Computed values

Formula; Case; Functional; Remark; Result
Cl–Si bond scission of SiCl* to Cl* + Si* over Rh(100); -; harmonic transition-state theory on optB88-vdW//rev-vdW-DF2; the same calculation in rev-vdW-DF2 missed its lab check on barriers; "lg(k_fwd/s⁻¹) at 200 °C 4.5; lg(k_fwd/s⁻¹) at 300 °C 5.9; lg(k_fwd/s⁻¹) at 400 °C 6.8; log10 of the reverse rate coefficient in s⁻¹ per surface site at 300 °C, for unit coverages of the reacting species 4.5"
reaction Ru(Me-amd)2(CO)2* → Ru(Me-amd)2(CO)* + CO* on Ru(0001) precovered with 23.9 B per nm²; 1.59 nm² cell, Me-amd: N,N'-dimethylacetamidinate; harmonic transition-state theory on RPBE//rev-vdW-DF2; "the surface itself rearranges; the barrier may be too high, as the path starts above the reactants' lowest state; the search may have missed a lower arrangement of the layer; may be too fast, as any rise to the separated fragments isn't counted"; "lg(k_fwd/s⁻¹) at 200 °C -26.6; lg(k_fwd/s⁻¹) at 300 °C -19.8; lg(k_fwd/s⁻¹) at 400 °C -15.0"
surface reaction CH3CH(CH3)OH* → CH3CH(CH2)OH* + H* over Ir(111) at a Me-amd coverage of 2.5 per nm²; 1.61 nm² cell, Me-amd: N,N'-dimethylacetamidinate; harmonic transition-state theory on rev-vdW-DF2; "this method missed its lab check on clean surfaces' barriers; may be too fast, as any rise to the separated fragments isn't counted"; "lg(k_fwd/s⁻¹) at 200 °C 2.5; lg(k_fwd/s⁻¹) at 300 °C 4.2; lg(k_fwd/s⁻¹) at 400 °C 5.3"
decomposition of surface-bound Al(C2H5)Cl to surface-bound AlCl and C2H5 on aluminum-terminated NiAl(100); -; harmonic transition-state theory on optB88-vdW//rev-vdW-DF2; the same calculation in rev-vdW-DF2 missed its lab check on barriers; "lg(k_fwd/s⁻¹) at 200 °C 8.7; lg(k_fwd/s⁻¹) at 300 °C 9.3; lg(k_fwd/s⁻¹) at 400 °C 9.8; log10 of the reverse rate coefficient in s⁻¹ per surface site at 300 °C, for unit coverages of the reacting species 4.6"
CoH(PF3)4* + H* -> Co(PF3)4* + H2* on Co/Si-terminated CoSi2 (110); -; harmonic transition-state theory on rev-vdW-DF2; this method missed its lab check on barriers; "log10 of the forward rate constant in s⁻¹ at 200 °C, per site at unit coverages 7.1; log10 of the forward rate constant in s⁻¹ at 300 °C, per site at unit coverages 8.3; log10 of the forward rate constant in s⁻¹ at 400 °C, per site at unit coverages 9.2; log10 of the reverse rate coefficient in s⁻¹ per surface site at 300 °C, for unit coverages of the reacting species 12.2"
CH2C(O)CHC(O)O* + O* → CHC(O)CHC(O)O* + OH* on Pt(111); -; harmonic transition-state theory on r2SCAN+rVV10//rev-vdW-DF2; the same calculation in rev-vdW-DF2 missed its lab check on barriers; "log10 of the forward rate constant in s⁻¹ at 200 °C, per site at unit coverages -3.7; log10 of the forward rate constant in s⁻¹ at 300 °C, per site at unit coverages -0.8; log10 of the forward rate constant in s⁻¹ at 400 °C, per site at unit coverages 1.3; log10 of the reverse rate coefficient in s⁻¹ per surface site at 300 °C, for unit coverages of the reacting species 1.7"
reaction BH3* + Cl* → BH2* + HCl* on Mo(321) precovered with 7.2 Cl per nm²; 1.11 nm² surface supercell; harmonic transition-state theory on rev-vdW-DF2; "this method missed its lab check on clean surfaces' barriers; the layer rearranges into a higher form than its reference, and a lower one may exist"; "log10 of the forward rate constant in s⁻¹ at 200 °C, per site at unit coverages -8.8; log10 of the forward rate constant in s⁻¹ at 300 °C, per site at unit coverages -4.8; log10 of the forward rate constant in s⁻¹ at 400 °C, per site at unit coverages -2.0; log10 of the reverse rate coefficient in s⁻¹ per surface site at 300 °C, for unit coverages of the reacting species 6.6"
the reaction Ti(CH3)2Cp2* → Ti(CH2)(CH3)Cp2* + H* on Si-terminated C54-TiSi2(111) precovered with 3.9 N(CH3)2 per nm²; 1.82 nm² cell; harmonic transition-state theory on optB88-vdW//rev-vdW-DF2; "the same calculation in rev-vdW-DF2 missed its lab check on clean surfaces' barriers; the barrier may be too high, as the path starts above the reactants' lowest state; the layer rearranges into a higher form than its reference, and a lower one may exist; the search may have missed a lower arrangement of the layer; only an estimate, as no saddle converged; may be too fast, as any rise to the separated fragments isn't counted"; "lg(k_fwd/s⁻¹) at 200 °C -11.1; lg(k_fwd/s⁻¹) at 300 °C -7.2; lg(k_fwd/s⁻¹) at 400 °C -4.5; log10 of the reactive sticking coefficient at 300 °C, neglecting site blocking by the layer -18.4"
reaction Al(acac)I* → Al(acac)* + I* on Al/Cu-terminated η2-CuAl(001) (axes b < c < a); acac: acetylacetonate; harmonic transition-state theory on rev-vdW-DF2; this method missed its lab check on barriers; "lg(k_fwd/s⁻¹) at 200 °C 8.2; lg(k_fwd/s⁻¹) at 300 °C 9.0; lg(k_fwd/s⁻¹) at 400 °C 9.5; log10 of the reverse rate coefficient in s⁻¹ per surface site at 300 °C, for unit coverages of the reacting species 11.5"
reaction Al(Me-amd)(CH3)2* → Al(Me-amd)(CH3)* + CH3* on Al-terminated Ni2Al3(10-11); Me-amd: N,N'-dimethylacetamidinate; harmonic transition-state theory on r2SCAN+rVV10//rev-vdW-DF2; the same calculation in rev-vdW-DF2 missed its lab check on barriers; "lg(k_fwd/s⁻¹) at 200 °C 7.3; lg(k_fwd/s⁻¹) at 300 °C 8.2; lg(k_fwd/s⁻¹) at 400 °C 8.9; log10 of the reverse rate coefficient in s⁻¹ per surface site at 300 °C, for unit coverages of the reacting species 1.3; log10 of the reaction probability per gas-surface collision at 300 °C 0.0"